{"formula": "hexagonal Ca3ZnAl3Ga2", "sg": "P-62m", "xc": "SevenNet-0 (machine-learned potential)", "average volume per atom [A^3/atom]": 21.5}
{"formula": "orthorhombic ScInO3", "sg": "Pmn21", "xc": "MACE-MPA-0 (machine-learned potential)", "maximum phonon frequency at Γ (simulation cell) [cm^-1]": 606.1}
{"formula": "rhombohedral ZnPb4S2Te3", "sg": "R3m", "xc": "PET-OMat-S (machine-learned potential)", "average volume per atom [A^3/atom]": 38.4}
{"formula": "monoclinic Ta3CuAl2", "sg": "Pm", "xc": "mBEEF", "DOS within ~0.2 eV of EF [states/eV per atom]": 0.546}